DFT (r2SCAN) gives zinc-doped SiGe (F-43m) with a dopant concentration of 3.7×10²⁰ atoms/cm³ (1.56% of the silicon replaced) (ordered alloy, periodic array of neutral dopants, at the undoped r2SCAN lattice, no spin-orbit coupling) (remark: not checked against measurements) a conduction band energy at the L point with respect to the CBM in the pristine host of 0.421 eV and a conduction valley shift (E_L − E_c)_doped − (E_L − E_c)_undoped of -0.006 eV.

LAK on r2SCAN geometries predicts that the F-43m phase of GaSb with Mg-for-Ga substitution at 6.25% of the Ga positions (doping level 1.1×10²¹ cm⁻³) (periodic array of neutral dopants, at the undoped r2SCAN+rVV10 lattice, no spin-orbit coupling) (remark: not checked against measurements) has a conduction band energy at the L point with respect to the CBM in the pristine host of 0.132 eV, a conduction valley shift (E_L − E_c)_doped − (E_L − E_c)_undoped of -0.035 eV, a position of the conduction band's Δ minimum (k = 0.81 ΓX) with respect to E_c before doping of 0.467 eV and a change from undoped to doped in the band-edge-referenced energy of the conduction valley 0.81 of the way from the zone centre to X of -0.053 eV.

TASK on r2SCAN geometries gives AlSb (F-43m) with Be on 1.56% of the Al sites (2.7×10²⁰ cm⁻³) (periodic array of neutral dopants, at the undoped r2SCAN+rVV10 lattice, no spin-orbit coupling) (remark: not checked against measurements) a conduction band energy at the L point with respect to the CBM in the pristine host of 0.373 eV, a conduction valley shift (E_L − E_c)_doped − (E_L − E_c)_undoped of -0.007 eV, an energy of the zone-centre electron valley measured from the conduction-band edge, without doping of 0.956 eV and a doping-induced shift of the Γ valley relative to the conduction band edge of -0.009 eV.